In4SiP (space group P-3m1), wavelength: 532, thickness: 10 by PBEsol, for the best-conducting or the mean polarisation -> energy of the lowest plasmon for the best-conducting or the mean polarisation 12.41 eV
K3SbSe3S (space group R3c), gap: HSE06, wavelength: 589, thickness: 500 by r2SCAN+rVV10 with independent particles and HSE06's gap -> spread of the onset of absorption between polarisations 0.09 eV, absorption coefficient at 589 nm 0.00 per μm, limiting solar efficiency of a film 500 nm thick 4.5 %, electronic permittivity by independent particles 4.59
rhombohedral Zn₂In(BO₃)Cl₂ (space group R3) by DFT (r2SCAN) -> magnetic moment 0.00 μB/atom
tetragonal LuAuTe₂ (space group P4̄2₁m) by r2SCAN+rVV10 -> volume 27.1 Å³/atom
monoclinic Na₅PbSb (space group Cm) by PET-OMAD, harmonic (on a structure that the potential relaxed and DFT didn't) -> lowest optical phonon at Γ (negative if imaginary) by a learned potential 44 cm⁻¹, highest phonon at Γ without the LO shift by a learned potential 180 cm⁻¹, lowest phonon among the waves that double the cell (negative if imaginary) by a learned potential 24 cm⁻¹, most imaginary phonon (negative, or 0 if there is none) by a learned potential 0 cm⁻¹, top of the phonon spectrum by a learned potential 187 cm⁻¹, mean phonon frequency by a learned potential 106 cm⁻¹
cubic SrH₂ (space group Fm3̄m) by r2SCAN+rVV10 -> density-of-states mass of the electrons 1.19 mₑ, electron mass in the lightest direction 0.51 mₑ, electron mass in the heaviest direction 0.51 mₑ, electrons' distance to the next band at their edge 5.00 eV, density-of-states mass of the holes 0.37 mₑ, hole mass in the lightest direction 0.38 mₑ
Ga7As5Se2I2 (space group Imm2) by r2SCAN+rVV10 -> density 5.14 g/cm³, energy above competing phases 0 meV/atom, cohesive energy 3.32 eV/atom
full-Heusler Na₂TlSb by hybrid DFT (HSE06) (remark: without LO-TO splitting) -> highest zone-center phonon 159 cm-1
2H-YCuO₂ by a calculation of effective masses (r2SCAN on HSE06's structure, without spin-orbit coupling) -> mean hole mass 3.54 mₑ, density-of-states mass of the electrons 1.98 mₑ, electron mass in the lightest direction 0.82 mₑ, electron mass in the heaviest direction 0.88 mₑ, electrons' distance to the next band at their edge 0.79 eV, density-of-states mass of the holes 13.23 mₑ
PbHg2S2Br2 (space group I212121) by r2SCAN+rVV10 -> volume 29.8 Å³/atom
CsLi(N3)2 (space group P21/m) by r2SCAN+rVV10 -> density 2.60 g/cm³, cohesive energy 4.12 eV/atom
monoclinic LiBiCl₄ (space group P2₁/c) by r2SCAN+rVV10 -> volume 25.2 Å³/atom
orthorhombic CsVMoO₆ (space group Ima2) by DFT (r2SCAN) -> formation energy -2.35 eV/atom
monoclinic RbIn(OH)₄ (space group C2) by DFT (r2SCAN) -> largest coupling of a longitudinal thickness vibration 5.7 %, largest longitudinal piezoelectric stress coefficient 0.43 C/m²
cubic NbVRe₂ (space group Fm3̄m) by DFT (PBE) -> magnetic moment 0.00 μB/atom
tetragonal Nb₂Au₃Cd₂ (space group I4/mmm) by r2SCAN+rVV10 -> volume 18.3 Å³/atom
tetragonal Na₂InSn (space group P4/mmm) by r2SCAN+rVV10 -> magnetic moment 0.00 μB/atom
Na2MgSnS4 (space group P2/m) by DFT (r2SCAN) -> calculated band gap 1.09 eV
Ba3AsN (space group P63/mmc) by hybrid DFT (HSE06) -> calculated least direct gap 1.46 eV
orthorhombic Pd₃In (space group Pmma) by DFT (PBEsol) -> resistivity at 300 K of a square wire 8 nm wide 20.5 μΩ cm
pyrochlore NaSbO₃ by DFT (r2SCAN) -> formation energy -1.75 eV/atom
triclinic CsK₂As₇P₄ (space group P1) by an optimally tuned hybrid (PBE-based) -> tuned share of exact exchange at short range 19.9 %, spread of the Wannier function that it's tuned on 3.52 Å²
Ra3Ba3Sb2N2 (space group P-6m2) by r2SCAN+rVV10 -> density 6.63 g/cm³, energy above competing phases 5 meV/atom, cohesive energy 3.72 eV/atom
monoclinic PdZrCl₈ (space group P2) by HSE06+D3 -> formation energy -1.21 eV/atom
RbAg3Te2 (space group C2/m) by r2SCAN+rVV10 -> density 6.55 g/cm³, energy above competing phases -19 meV/atom, cohesive energy 3.01 eV/atom
rhombohedral Ca₂BN₂Cl (space group R3̄m) by DFT (r2SCAN) -> static dielectric constant 7.7
orthorhombic SrPtRh₂O₆ (space group Cmmm) by DFT (r2SCAN) -> formation energy -1.34 eV/atom
Cs2Sn2O3 (space group R-3m), temperature: 300, carriers: holes, doping: 19 by AMSET in r2SCAN with spin-orbit coupling -> mobility of holes at 300 K by AMSET 45 cm²/(V s), Seebeck coefficient with 10¹⁹ holes per cm³ at 300 K by AMSET 149 μV/K, peak power factor with holes at 300 K by AMSET 3.4 μW/(cm K²)
tetragonal In₂GaAlP₄ (space group I4̄2m) by DFT (r2SCAN) -> magnetic moment 0.00 μB/atom
ε-Au₃In by phonons alone in r2SCAN, at 300 K -> mean free path of electrons at 300 K in r2SCAN 8.8 nm
Na2LiICl4 (space group C2/m) by r2SCAN+rVV10 -> formation energy -1.63 eV/atom
monoclinic Mo₂S₃ (space group P2₁/m) by r2SCAN+rVV10 -> formation energy -0.84 eV/atom [lab value: formation enthalpy -102 kcal/mol (298 K)]